Calculated properties

Q: What does PBEsol give for ScCuSn (space group P63mc)?
A: The formation energy from the elements is -0.59 eV atom⁻¹.

Task: estimate the r2SCAN+rVV10 result for Na<sub>3</sub>PaTe<sub>4</sub> (space group Cmmm).
Answer: formation energy from the elements -1.09 eV atom⁻¹

Task: estimate the r2SCAN result for tetragonal MoGe<sub>2</sub>.
Answer: formation energy from the elements -0.10 eV atom⁻¹

Q: What does PBEsol give for Th<sub>2</sub>GeP (space group R-3m)?
A: The formation energy from the elements is -1.15 eV atom⁻¹.

Task: estimate the r2SCAN result for La<sub>2</sub>MgO<sub>4</sub> (space group I4/mmm).
Answer: formation energy from the elements -3.41 eV atom⁻¹

Q: What does r2SCAN give for K2MoS2 (space group R-3)?
A: The formation energy from the elements is -0.85 eV atom⁻¹.

Task: estimate the r2SCAN result for CoBe<sub>3</sub> (space group I4/mmm).
Answer: formation energy from the elements -0.19 eV atom⁻¹

Task: estimate the r2SCAN result for Pt<sub>3</sub>Ge (space group I4/mcm).
Answer: formation energy from the elements -0.31 eV atom⁻¹